{"formula": "monoclinic B2K2S7", "sg": "C2/c", "xc": "r2SCAN", "V_zz(K) [×10²¹ V/m²]": 0.71, "η_Q(K)": 0.28, "magnitude of the K quadrupole coupling constant [MHz]": 1.04, "highest K NQR frequency [MHz]": 0.525, "V_zz(B) [×10²¹ V/m²]": -0.21, "η_Q(B)": 0.95}
{"formula": "tetragonal AgCaSr", "sg": "I4mm", "xc": "r2SCAN", "V_zz(Sr) [×10²¹ V/m²]": -1.55, "η_Q(Sr)": 0.00, "magnitude of the Sr quadrupole coupling constant [MHz]": 11.4, "highest Sr NQR frequency [MHz]": 1.90, "V_zz(Ca) [×10²¹ V/m²]": 0.65, "η_Q(Ca)": 0.00}
{"formula": "rhombohedral BNi6SiY2", "sg": "R-3m", "xc": "r2SCAN", "V_zz(Si) [×10²¹ V/m²]": -4.14, "η_Q(Si)": 0.00, "V_zz(B) [×10²¹ V/m²]": 0.27, "η_Q(B)": 0.00, "magnitude of the B quadrupole coupling constant [MHz]": 0.264, "highest B NQR frequency [MHz]": 0.132}
{"formula": "cubic Cu3O12Pd4Sr", "sg": "Im-3", "xc": "r2SCAN+U", "V_zz(Sr) [×10²¹ V/m²]": 0.00, "V_zz(Cu) [×10²¹ V/m²]": -8.02, "η_Q(Cu)": 0.16, "magnitude of the Cu quadrupole coupling constant [MHz]": 42.6, "highest Cu NQR frequency [MHz]": 21.4, "V_zz(O) [×10²¹ V/m²]": -16.1}
{"formula": "trigonal Br8Co2Cs3Li", "sg": "P-3m1", "xc": "r2SCAN+U+rVV10", "V_zz(Li) [×10²¹ V/m²]": 0.00, "V_zz(Co) [×10²¹ V/m²]": 0.56, "η_Q(Co)": 0.05, "magnitude of the Co quadrupole coupling constant [MHz]": 5.72, "highest Co NQR frequency [MHz]": 1.23}
{"formula": "monoclinic C12H9CoO4", "sg": "C2/c", "xc": "r2SCAN+rVV10", "V_zz(Co) [×10²¹ V/m²]": 15.5, "η_Q(Co)": 0.13, "magnitude of the Co quadrupole coupling constant [MHz]": 157, "highest Co NQR frequency [MHz]": 33.6}
{"formula": "hexagonal Hf3Zr", "sg": "P6_3/mmc", "xc": "r2SCAN", "V_zz(Hf) [×10²¹ V/m²]": 9.09, "η_Q(Hf)": 0.19, "magnitude of the Hf quadrupole coupling constant [MHz]": 740, "highest Hf NQR frequency [MHz]": 158, "V_zz(Zr) [×10²¹ V/m²]": 4.61, "η_Q(Zr)": 0.00}
{"formula": "orthorhombic AsBaMgPSr", "sg": "Cmc2_1", "xc": "r2SCAN+rVV10", "V_zz(Ba) [×10²¹ V/m²]": 11.0, "η_Q(Ba)": 0.69, "magnitude of the Ba quadrupole coupling constant [MHz]": 62.7, "highest Ba NQR frequency [MHz]": 33.7, "V_zz(Sr) [×10²¹ V/m²]": 6.07, "η_Q(Sr)": 0.40}
{"formula": "trigonal AsSb2Y3", "sg": "P-3m1", "xc": "r2SCAN+rVV10", "V_zz(Sb) [×10²¹ V/m²]": 0.04, "η_Q(Sb)": 0.00, "magnitude of the Sb quadrupole coupling constant [MHz]": 0.557, "highest Sb NQR frequency [MHz]": 0.167, "V_zz(As) [×10²¹ V/m²]": -1.19, "η_Q(As)": 0.00}
{"formula": "tetragonal Cu4Mg8Y", "sg": "I4/mmm", "xc": "r2SCAN", "V_zz(Y) [×10²¹ V/m²]": -0.34, "η_Q(Y)": 0.00, "V_zz(Cu) [×10²¹ V/m²]": 2.07, "η_Q(Cu)": 0.99, "magnitude of the Cu quadrupole coupling constant [MHz]": 11.0, "highest Cu NQR frequency [MHz]": 6.34}
{"formula": "monoclinic AsO5Te", "sg": "C2/c", "xc": "r2SCAN", "V_zz(As) [×10²¹ V/m²]": 1.39, "η_Q(As)": 0.30, "magnitude of the As quadrupole coupling constant [MHz]": 10.5, "highest As NQR frequency [MHz]": 5.31, "V_zz(Te) [×10²¹ V/m²]": -14.4, "η_Q(Te)": 0.73}
{"formula": "orthorhombic O7STe2", "sg": "Pmn2_1", "xc": "r2SCAN+rVV10", "V_zz(Te) [×10²¹ V/m²]": -40.8, "η_Q(Te)": 0.32, "V_zz(S) [×10²¹ V/m²]": 4.48, "η_Q(S)": 0.01, "magnitude of the S quadrupole coupling constant [MHz]": 7.52, "highest S NQR frequency [MHz]": 3.76}
{"formula": "rhombohedral Au7Rb4Sn2", "sg": "R-3m", "xc": "r2SCAN", "V_zz(Sn) [×10²¹ V/m²]": 6.54, "η_Q(Sn)": 0.00}
{"formula": "orthorhombic Al3Au8Cu2", "sg": "Cmmm", "xc": "r2SCAN", "V_zz(Cu) [×10²¹ V/m²]": 1.27, "η_Q(Cu)": 0.06, "magnitude of the Cu quadrupole coupling constant [MHz]": 6.77, "highest Cu NQR frequency [MHz]": 3.39}
{"formula": "YNiBC", "sg": "P4/nmm", "xc": "r2SCAN", "V_zz(B) [×10²¹ V/m²]": -1.63, "η_Q(B)": 0.00, "magnitude of the B quadrupole coupling constant [MHz]": 1.60, "highest B NQR frequency [MHz]": 0.800, "V_zz(C) [×10²¹ V/m²]": -1.69, "η_Q(C)": 0.00}
{"formula": "orthorhombic Ba2GeInSe5", "sg": "Cmc2_1", "xc": "r2SCAN+rVV10", "V_zz(In) [×10²¹ V/m²]": 6.74, "η_Q(In)": 0.29, "magnitude of the In quadrupole coupling constant [MHz]": 126, "highest In NQR frequency [MHz]": 20.8, "V_zz(Ge) [×10²¹ V/m²]": -9.10, "η_Q(Ge)": 0.06}
{"formula": "triclinic C11H12N2O3S", "sg": "P-1", "xc": "r2SCAN+rVV10", "V_zz(S) [×10²¹ V/m²]": -21.6, "η_Q(S)": 0.77, "magnitude of the S quadrupole coupling constant [MHz]": 36.3, "highest S NQR frequency [MHz]": 19.9}
{"formula": "orthorhombic Mg2Pd3Zn2", "sg": "Cmmm", "xc": "r2SCAN", "V_zz(Mg) [×10²¹ V/m²]": -0.52, "η_Q(Mg)": 0.15, "magnitude of the Mg quadrupole coupling constant [MHz]": 2.50, "highest Mg NQR frequency [MHz]": 0.747, "V_zz(Zn) [×10²¹ V/m²]": 2.90, "η_Q(Zn)": 0.47}
{"formula": "monoclinic Rb2S6Sr2U", "sg": "C2/m", "xc": "r2SCAN+rVV10", "V_zz(Rb) [×10²¹ V/m²]": -4.18, "η_Q(Rb)": 0.44, "magnitude of the Rb quadrupole coupling constant [MHz]": 13.5, "highest Rb NQR frequency [MHz]": 6.96, "V_zz(Sr) [×10²¹ V/m²]": 3.44, "η_Q(Sr)": 0.06}
{"formula": "triclinic BrTe3", "sg": "P-1", "xc": "r2SCAN+rVV10", "V_zz(Br) [×10²¹ V/m²]": -21.2, "η_Q(Br)": 0.14, "magnitude of the Br quadrupole coupling constant [MHz]": 159, "highest Br NQR frequency [MHz]": 79.5}
{"formula": "tetragonal CaF8Li2Mo", "sg": "I-4", "xc": "r2SCAN+U", "V_zz(Ca) [×10²¹ V/m²]": -1.76, "η_Q(Ca)": 0.00, "magnitude of the Ca quadrupole coupling constant [MHz]": 1.73, "highest Ca NQR frequency [MHz]": 0.372, "V_zz(Mo) [×10²¹ V/m²]": -1.56, "η_Q(Mo)": 0.00}
{"formula": "tetragonal AuRuTa", "sg": "I4mm", "xc": "r2SCAN", "V_zz(Ta) [×10²¹ V/m²]": 7.93, "η_Q(Ta)": 0.00, "magnitude of the Ta quadrupole coupling constant [MHz]": 608, "highest Ta NQR frequency [MHz]": 130, "V_zz(Ru) [×10²¹ V/m²]": -17.4, "η_Q(Ru)": 0.00}
{"formula": "AgSO3F", "sg": "C2/m", "xc": "r2SCAN+rVV10", "V_zz(Ag) [×10²¹ V/m²]": -5.54, "η_Q(Ag)": 0.74, "V_zz(S) [×10²¹ V/m²]": 9.28, "η_Q(S)": 0.03, "magnitude of the S quadrupole coupling constant [MHz]": 15.6, "highest S NQR frequency [MHz]": 7.79}
{"formula": "tetragonal HfSc4Zn5", "sg": "P4/mmm", "xc": "r2SCAN", "V_zz(Hf) [×10²¹ V/m²]": 6.25, "η_Q(Hf)": 0.00, "magnitude of the Hf quadrupole coupling constant [MHz]": 509, "highest Hf NQR frequency [MHz]": 109}